Simulation summary

HSE06 gives a neutral Se monovacancy (site 2 of 3) in monoclinic Bi$_2$Sb$_2$Se$_3$Te$_3$ in Cm (30-atom cell) a calculated largest eigenvalue gap in the neighborhood of the Fermi level of 0.562 eV and a calculated energy of the lowest unoccupied state relative to the highest occupied state of 0.562 eV.

As measured, undoped BaSnP2O8 (C2/m) has an optical gap of 3.65 eV (UV absorption edge, UV-Vis absorption). AM05 predicts that a Si substitutional on P in yavapaiite-type BaSnP$_2$O$_8$ (12.5% Si) has a calculated largest eigenvalue gap in the neighborhood of the Fermi level of 3.921 eV and a calculated energy of the lowest unoccupied state relative to the highest occupied state of 0.082 eV.